Calculated properties

baddeleyite-type hafnium dioxide, C at an interstitial site (Cᵢ), spin state with total moment 1 μB for defect charge +3 and 0 μB for defect charge +2, metastable form of the defect at charge +3 by r2SCAN + one-dimensional multiphonon theory with HSE06 coupling (remark: one charge is never the lowest (negative U); the host also self-traps holes; the repulsion is overstated; such values missed their lab check badly, and real capture can be far faster) => hole capture cross-section σp at 300 K via direct multiphonon emission, defect charge q = +2 before capture 7.6e-23 cm²
wurtzite GaN (P63mc), Hg on Ga's site, net spin 1 μB at charge 0 and 0 μB at charge -1 by r2SCAN + one-dimensional multiphonon theory with HSE06 coupling (remark: from an extrapolated curve; near or past the s-wave limit, so it only shows fast capture; such values missed their lab check badly, and real capture can be far faster) => hole capture cross-section σp at 300 K via direct multiphonon emission, defect charge q = -1 before capture 1.9e-13 cm²
4H-carborundum (P6₃mc), Cd substitutional on Si (Cd_Si), at the h site of Si, total magnetic moment 2 μ_B for q = 0 and 1 μ_B for q = -1 by HISS + one-dimensional multiphonon theory with HSE06 coupling (remark: from an extrapolated curve; other routes probably dominate; such values missed their lab check badly, and real capture can be far faster) => hole capture cross-section σp at 300 K via direct multiphonon emission, defect charge q = -1 before capture 5.7e-17 cm²